Computed values

When Ag2HgSnS2Te2 in Fmm2 is calculated with HISS+SOC, the electron effective mass is 0.12 electron masses.
We ran MACE-MPA-0 (machine-learned potential) on BAl3P3As in Pm, no. 6 and found that its volume is 19.3 Å³ per atom.
When Ru2Ir2Co in Immm is calculated with PBEsol, the calculated band gap is 0.00 eV.
When BaCoCuP2 in I-4m2, no. 119 is calculated with r²SCAN+rVV10, the formation energy is -0.69 eV per atom.
When Li2TiF6 in P-31m, no. 162 (sheared by +3.38% between the [0001] and [1-100] axes) is calculated with PET-MAD-S 1.6 (machine-learned potential), the energy relative to the unstrained cell is 1.802 meV/atom and the shear stress is 1.693 GPa.
When Y3Sc2AlN6 in C2/m is calculated with HSE06, the formation energy is -1.67 eV per atom.
When NbMo5 in P4/mmm, no. 123 is calculated with WC, the calculated band gap is 0.00 eV.
When ordered Sc0.75Al0.25N in C2/m, no. 12 is calculated with r2SCAN, the calculated band gap is 0.70 eV.
We ran r2SCAN on CaPdGa6 in P4/mmm, no. 123 and found that its density is 6.247 g/cm³, its mean distance to the nearest neighbour is 2.618 Å, its lattice constant a is 4.314 Å, its lattice constant c is 8.069 Å and its mean distance from the Ga site to its first shell of neighbours is 2.755 Å.
We ran vdW-DF2 on Ca2HfZrAs4 in P2/m and found that its density of states within about 0.2 eV of the Fermi level is 0.128 states/eV per atom.
We ran vdW-DF-C09 on NbMoSeTe3 in P3m1, no. 156 (remark: doubtful: a missing or small moment may come from starting with too little spin, or none) and found that its magnetic moment is 0.00 μB per atom.
When CoRh in Amm2, no. 38 is calculated with r2SCAN, the density of states within about 0.2 eV of the Fermi level is 0.887 states/eV per atom, the spin polarisation near the Fermi level is -38.77 % and the largest spin moment on one atom is 2.151 μB.
When Z phase (TaCrN) is calculated with MACE-MPA-0 (machine-learned potential) (remark: without LO-TO splitting), the highest zone-center phonon is 406 cm⁻¹.
When LiSrBi in P63/mmc, no. 194 is calculated with HSE06, the formation energy is -0.96 eV per atom.
We ran B1WC on CsRb2Au3Br6 in C2/m, no. 12 (at the lattice parameters of CsK2Au3Br6) and found that its calculated band gap is 4.51 eV.
When LiCdBiF6 in P3, no. 143 is calculated with AM05 (remark: doubtful: it includes the strain energy of another functional's geometry), the formation energy is -2.39 eV per atom.
We ran HSE06 on Zn4Pt2InAl in P-6m2 (remark: without LO-TO splitting) and found that its highest zone-center phonon is 286 cm⁻¹.
We ran HSEsol+SOC on TaSi in Pnma, no. 62 and found that its calculated band gap is 0.00 eV.
When K2NaAsBr2Cl4 in I4/mmm is calculated with MS-B86bl, the electron effective mass is 0.60 electron masses.
We ran r2SCAN on VW2CN2 in C2 (at 5 GPa) and found that its lattice constant a is 6.218 Å, its lattice constant b is 4.905 Å, its lattice constant c is 3.951 Å, its density is 13.22 g/cm³ and its mean distance to the nearest neighbour is 2.125 Å.
We ran r²SCAN+rVV10 on VS2 in R-3m, no. 166 (under biaxial strain of -1.6% in the (0001) plane) and found that its density of states within about 0.2 eV of the Fermi level is 0.673 states/eV per atom and its mean Fermi velocity is 3.344 10⁵ m/s.
We ran PBEsol on NiIr3Co4 in C222, no. 21 and found that its density of states within about 0.2 eV of the Fermi level is 1.339 states/eV per atom, its spin polarisation near the Fermi level is -8.45 % and its largest spin moment on one atom is 1.246 μB.
When MgAl2SnAs4 in I-42m is calculated with PET-MAD-S 1.6 (machine-learned potential), the elastic constant C44 is 39.94 GPa, the highest zone-centre vibration of the computed cell is 350.0 cm⁻¹, the Poisson's ratio (Hill average) is 0.285, the longitudinal speed of sound in a polycrystal is 4.918 km/s, the transverse speed of sound in a polycrystal is 2.697 km/s and the elastic Debye temperature is 305.2 K.
We ran MACE-MPA-0 (machine-learned potential) on SrMg2Si2O7 in Imm2, no. 44 and found that its formation energy is -2.87 eV per atom.